Computed values

formula & symmetry & case & method & remark & result \\
\hline
CoO$_{6}$Sr$_{2}$Ta & Fm$\bar{3}$m & strontium vacancy & r²SCAN with HSE06 band edges & further charges may be stable & emission linewidth at 300 K for electron capture by the -1 charge state 0.55 eV \\
CsSe$_{3}$TbZn & Cmcm & cesium-on-terbium antisite & r²SCAN+rVV10 with HSE06 band edges & further charges may be stable & emission linewidth at 300 K for electron capture by the -1 charge state 0.43 eV \\
As$_{4}$Fe & C222$_{1}$ & nitrogen on the arsenic site, site 8c at 0.22 0.48 0.7 & r²SCAN with HSE06 band edges & - & emission linewidth at 300 K for electron capture by the +1 charge state 0.23 eV \\
Ag$_{2}$BaF$_{6}$Pd & C2/m & fluorine self-interstitial & r²SCAN with HSE06 band edges & further charges may be stable & emission linewidth at 300 K for electron capture by the 0 charge state 0.58 eV \\
Ba2Bi2O5 & P21/c & Ni on Bi's site & hybrid DFT (HSE06) & - & emission linewidth at 300 K for electron capture by the 0 charge state 0.70 eV \\
Zn3O(SO4)2 & P21/m & Zn vacancy, site 2e at 0.37 0.25 0.26 & r²SCAN with HSE06 band edges & further charges may be stable & emission linewidth at 300 K for electron capture by the -1 charge state 0.66 eV \\
O$_{3}$SnTi & P2$_{1}$/m & antimony on the tin site & r²SCAN+rVV10 with HSE06 band edges & further charges may be stable & full width at half maximum of the emission band at 300 K for hole capture at charge 0 0.60 eV \\
Mg$_{3}$Se$_{4}$Zn & P$\bar{4}$3m & iron on the magnesium site & r²SCAN+rVV10 with HSE06 band edges & - & emission linewidth at 300 K for electron capture by the +1 charge state 0.31 eV \\
anatase TiO2 & I41/amd & interstitial Ag & hybrid DFT (HSE06) & further charges may be stable & full width at half maximum of the emission band at 300 K for hole capture at charge +1 0.64 eV \\
AgAl$_{2}$CuTe$_{4}$ & I$\bar{4}$2m & fluorine on the tellurium site & r²SCAN+rVV10 with HSE06 band edges & - & full width at half maximum of the emission band at 300 K for hole capture at charge 0 0.30 eV \\
Hf3SnO8 & P2 & Al on Hf's site, site 1c at 0.5 0.5 0 & r²SCAN with HSE06 band edges & - & emission linewidth at 300 K for electron capture by the 0 charge state 0.73 eV \\
α-CN$_{2}$Sr & Pnma & phosphorus on the nitrogen site, site 4c at 0.42 0.25 0.32 & r²SCAN with HSE06 band edges & further charges may be stable & emission linewidth at 300 K for electron capture by the +1 charge state 0.57 eV \\
zinc-blende ZnSe & F-43m & Cr on Zn's site & hybrid DFT (HSE06) & - & emission linewidth at 300 K for electron capture by the +1 charge state 0.33 eV \\
Mg$_{5}$SSe$_{4}$ & Immm & sulfur self-interstitial & r²SCAN with HSE06 band edges & - & emission linewidth at 300 K for electron capture by the +1 charge state 0.38 eV \\
Al$_{6}$Ca$_{4}$O$_{13}$ & I$\bar{4}$3m & oxygen vacancy, site 2a at 0 0 0 & r²SCAN with HSE06 band edges & further charges may be stable & full width at half maximum of the emission band at 300 K for hole capture at charge 0 0.53 eV \\
chalcopyrite AlLiTe$_{2}$ & - & magnesium on the aluminum site & r²SCAN+rVV10 with HSE06 band edges & further charges may be stable & emission linewidth at 300 K for electron capture by the 0 charge state 0.34 eV \\